Q: What does DFT-r2SCAN give for a TiGa3 contact to 4H-SiC (000-1)?
A: The specific interface energy γi is 1.50 J/m2.

Task: estimate the r2SCAN+rVV10 with HSE06 band edges result for MoSe2 monolayer supported on Ni (100) (remark: this method failed a lab check: a barrier's change between two contacts, against spectra).
Answer: Ec − EF at the interface 0.812 eV and EF − Ev at the interface 0.994 eV